Calculated properties

* RbVBr6 (No. 216): PET-OMat-S (machine-learned potential) VRH shear modulus G 1.46 GPa, Young's modulus E in the Hill approximation 4.02 GPa, elastic modulus C11 6.38 GPa, elastic modulus C12 4.83 GPa, elastic modulus C44 2.23 GPa, Voigt-Reuss-Hill Poisson ratio ν_VRH 0.375
* Eu2PtCuAl4 (No. 38): SevenNet-l3i5 (machine-learned potential) VRH shear modulus G 22.79 GPa, Young's modulus E in the Hill approximation 60.37 GPa, Voigt-Reuss-Hill Poisson ratio ν_VRH 0.325, isotropic aggregate VP 3.610 km s⁻¹, polycrystalline shear wave velocity 1.839 km s⁻¹, elastic Debye temperature θD 223.6 K
* VGeO4 (No. 59): DFT (PBEsol) VRH shear modulus G 119.8 GPa, Young's modulus E in the Hill approximation 307.7 GPa, largest normal-mode wavenumber at the simulation cell's Brillouin-zone center 767.1 1/cm, largest atomic spin magnetic moment 0.854 μB, configurational energy (I41md ordering taken as zero) 0.688 meV per atom, Voigt-Reuss-Hill Poisson ratio ν_VRH 0.284
* BaPbHgO2Cl2 (No. 8), in the unit cell of BaPbHgO2Br2: r2SCAN meta-GGA VRH shear modulus G 10.37 GPa, Young's modulus E in the Hill approximation 26.52 GPa, Voigt-Reuss-Hill Poisson ratio ν_VRH 0.278, isotropic aggregate VP 2.355 km s⁻¹, polycrystalline shear wave velocity 1.306 km s⁻¹
* ZrCrP (No. 62): MACE-MPA-0 (machine-learned potential) VRH shear modulus G 79.33 GPa, Young's modulus E in the Hill approximation 202.6 GPa, Voigt-Reuss-Hill Poisson ratio ν_VRH 0.277, isotropic aggregate VP 6.287 km s⁻¹, polycrystalline shear wave velocity 3.492 km s⁻¹, elastic Debye temperature θD 471.4 K
* NbW2Re4 (No. 107): PET-OMat-S (machine-learned potential) VRH shear modulus G 111.8 GPa, Young's modulus E in the Hill approximation 297.0 GPa, elastic modulus C11 415.1 GPa, elastic modulus C12 225.1 GPa, elastic modulus C13 231.1 GPa, elastic modulus C33 388.5 GPa
* InGaBi2 (P3m1): MACE-MPA-0 (machine-learned potential) VRH shear modulus G 11.57 GPa, Young's modulus E in the Hill approximation 31.18 GPa, elastic modulus C11 48.49 GPa, elastic modulus C12 27.41 GPa, elastic modulus C13 23.62 GPa, elastic modulus C33 60.73 GPa
* K2Cu2STe (No. 38): PET-OMAD-S (machine-learned potential) VRH shear modulus G 6.43 GPa, Young's modulus E in the Hill approximation 17.11 GPa, Voigt-Reuss-Hill Poisson ratio ν_VRH 0.331, isotropic aggregate VP 2.773 km s⁻¹, polycrystalline shear wave velocity 1.394 km s⁻¹, elastic Debye temperature θD 148.9 K